V4Cr [No. 166] by HSE06 → calculated band gap 0.00 eV